Calculated properties

## freestanding HfO2 thin film with (111) orientation and 5 cation layers derived from the R3 bulk structure, indexed on a 5.1 × 5.1 × 5.1 Å cell, bare, faces named by its polarization as cut
r²SCAN+rVV10 results
remark: not checked against measurements; the film left that phase as it relaxed, and what it became depends on the search
slab energy in excess of the bulk crystal divided by the total area of both surfaces: 1.257 J/m2
energy measured from that of the bulk P21/c monoclinic structure: 534.8 meV per cation
vacuum level difference between the polar faces (positive minus negative): -2.26 eV

## free-standing (001) slab of polar orthorhombic (Pca21) Hf0.5Zr0.5O2 with 6 cation layers, polar axis c, Hf and Zr in alternate planes, with 1 NH3 taken up on each face per 26 Å² cell, faces named by its polarization as cut
r²SCAN+rVV10 results
remark: not checked against measurements; the film left that phase as it relaxed, and what it became depends on the search
slab energy in excess of the bulk crystal and free NH3 at 0 K, divided by the total area of both surfaces: 1.104 J/m2
excess energy over the bulk monoclinic (P21/c) polymorph and free NH3 molecules at 0 K: 343.0 meV per cation